First-principles data

Calculations on the (110) facet of TaWMo in I4mm (13.5 Å film) with HSE06 yield a density of states within about 0.2 eV of the Fermi level of 0.499 states/eV per atom.
With r2SCAN, we obtain for substitutional Zr on the La site (Zr$_{La}$) in LaF$_{3}$ in P6$_{3}$/m (1 in 12) a net spin moment of the cell of 1 μB and a largest spin moment on one atom of 0.570 μB.
Calculations on the (110) facet of ordered CaS$_{0.8}$Se$_{0.2}$ in C2/m (7.6 Å film) with r2SCAN yield an ionization potential of 4.72 eV.
With mBEEF, we obtain for a neutral Zn vacancy (next to 3 S and 1 Se) in Hg2Zn2S3Se in Pm (32-atom cell) (remark: doubtful) a net spin moment of the cell of 0.154 μB and a largest spin moment on one atom of 0.058 μB.